First-principles data

a free-standing (100) film of 8 cation layers cut from cubic (Fm-3m) HfO2, bare, held to its symmetry
functional: r2SCAN+rVV10
remark: not checked against measurements; keeps its phase only while its symmetry is held
mean bond length in cation layer 1 (counted from the surface, mean of both faces): 2.050 Å
mean bond length in cation layer 2 (counted from the surface, mean of both faces): 2.177 Å
mean bond length in cation layer 3 (counted from the surface, mean of both faces): 2.179 Å
mean bond length in cation layer 4 (counted from the surface, mean of both faces): 2.181 Å